Computed values

Q: What does r2SCAN+rVV10 give for monoclinic Al6 S1 Se3 Te2 (space group #8) (remark: doubtful: it includes the strain energy of another functional's geometry)?
A: The formation energy is -0.7 eV per atom.

Task: estimate the GGA-PBE result for orthorhombic Co3 Ru1 Si8 (space group #65) (remark: doubtful: it includes the strain energy of another functional's geometry).
Answer: formation energy -0.4 eV per atom

Task: estimate the GGA-PBE result for AlTaO4 (space group Cmmm).
Answer: formation energy -2.9 eV per atom

Q: What does GGA-PBEsol give for tetragonal SnP (tin monophosphide) (space group #107)?
A: The formation energy is -0.1 eV per atom.

Task: estimate the SevenNet-l3i5+D3(BJ) (machine-learned potential) result for monoclinic TiSiO4 (titanium orthosilicate) (space group #3).
Answer: formation energy -2.9 eV per atom

Q: What does SevenNet-0 (machine-learned potential) give for Th2Al (space group I4/mcm)?
A: The formation energy is -0.2 eV per atom.

Task: estimate the PET-OMAD-S (machine-learned potential) result for Cs2NaPb3I9 (space group P-3m1).
Answer: formation energy -1.0 eV per atom

Task: estimate the GGA-PBEsol result for trigonal Hg3 S2 Se1 (space group #156) (remark: doubtful).
Answer: formation energy -0.2 eV per atom

Q: What does GGA-PBE give for rhombohedral Cu1 Mg6 S7 (space group #166)?
A: The formation energy is -1.2 eV per atom.

Q: What does r²SCAN give for RuWO5 (space group P4/mmm) (remark: doubtful: it includes the strain energy of another functional's geometry)?
A: The formation energy is -1.4 eV per atom.

Task: estimate the PET-OMat-S (machine-learned potential) result for Nb4C3Si (space group P63/mmc).
Answer: formation energy -0.5 eV per atom

Q: What does SevenNet-l3i5 (machine-learned potential) give for hexagonal Ru3 Si2 Y1 (space group #191)?
A: The formation energy is -0.7 eV per atom.

Q: What does MS2 give for tetragonal YNbO4 (yttrium orthoniobate) (space group #109) (remark: doubtful: it includes the strain energy of another functional's geometry)?
A: The formation energy is -3.2 eV per atom.

Task: estimate the DFT-LDA result for SnZnO2 (space group P-4m2).
Answer: formation energy -1.3 eV per atom

Q: What does revPBE give for tetragonal As1 In2 Sb1 Sc4 (space group #123)?
A: The formation energy is -0.6 eV per atom.

Q: What does LAK give for monoclinic C4 Mo1 Nb1 Ti2 (space group #10) (remark: doubtful: it includes the strain energy of another functional's geometry)?
A: The formation energy is -0.7 eV per atom.